Computed values

hexagonal LiNa2H6 in P-62m, No. 189 was studied in PET-OMat-S (machine-learned potential), where its lowest optical phonon at the zone centre (negative if imaginary) equals -2745 cm⁻¹.